Within transition-state theory on r2SCAN+rVV10 (no better than guessing on published processes), the initial uptake of (2,4-dimethylpentadienyl)(ethylcyclopentadienyl)ruthenium with no inhibitor on Ru(0001) (clean) vs. a-SiO₂ (4.1 OH nm⁻²) (P_prec = 10 Pa) (remark: this method missed its lab check on sticking probabilities; first steps on ideal surfaces, not a film's selectivity; one patch of a glass that a learned potential made; the limits are for a further step that takes 1 s or no time; the slab has a lower form; this approach missed its lab check on selectivity; uptake on Ru(0001) may be too high; uptake on SiO2 is rough) is found to have a lower limit of log10 r_uptake(Ru(0001)) − log10 r_uptake(SiO₂) at 150 °C of 0.0 and a log10(uptake rate on Ru(0001) / uptake rate on SiO₂) at 150 °C, upper limit of 7.8.